DFT results

PBEsol predicts that GaBPAs (P3m1) (under biaxial strain of -0.8% in the (0001) plane) has a DOS near EF (about ±0.2 eV) of 0.131 states/eV per atom, a ΔE vs. the undeformed cell of 1.400 meV per atom and a direction-averaged in-plane stress σip (positive for tension) of -1.668 GPa. r2SCAN predicts that Re (P63/mmc) (+1% uniaxial strain along [0001]) has a DOS near EF (about ±0.2 eV) of 0.667 states/eV per atom, a mean Fermi speed of 5.715 10⁵ m/s, a ΔE vs. the undeformed cell of 2.771 meV per atom and a σ (uniaxial, tension positive) of 5.928 GPa. optB88-vdW predicts that B2 ZrPd (Pm-3m) has a DOS near EF (about ±0.2 eV) of 1.219 states/eV per atom and a mean Fermi speed of 4.720 10⁵ m/s. r2SCAN gives BaNi₂As₂ (I4/mmm) (at a pressure of 20 GPa) a DOS near EF (about ±0.2 eV) of 0.515 states/eV per atom. PBE gives TaMoCN (P3m1) a DOS near EF (about ±0.2 eV) of 0.280 states/eV per atom and a mean Fermi speed of 3.563 10⁵ m/s. PBE predicts that TiWRu2 (P4/mmm) (-1.5% biaxial strain in the (001) plane) has a DOS near EF (about ±0.2 eV) of 0.695 states/eV per atom and a mean Fermi speed of 4.786 10⁵ m/s. LDA gives L12 ScPd3 (Pm-3m) a DOS near EF (about ±0.2 eV) of 0.664 states/eV per atom. PBEsol predicts that WC-type hafnium mononitride has a DOS near EF (about ±0.2 eV) of 0.779 states/eV per atom and a mean Fermi speed of 3.400 10⁵ m/s. PBE gives AuGaAl (F-43m) a DOS near EF (about ±0.2 eV) of 0.304 states/eV per atom and a mean Fermi speed of 11.06 10⁵ m/s. r2SCAN gives Ni₂AlAs (Pmn2₁) (under biaxial strain of +0.8% in the (001) plane) a DOS near EF (about ±0.2 eV) of 0.294 states/eV per atom. PBE gives TiTaRu₄ (F-43m) (at the lattice parameters of TiTaNi₄) a DOS near EF (about ±0.2 eV) of 0.996 states/eV per atom. r2SCAN predicts that Cu3Au-type PdCu₃ has a DOS near EF (about ±0.2 eV) of 0.349 states/eV per atom and a mean Fermi speed of 6.799 10⁵ m/s.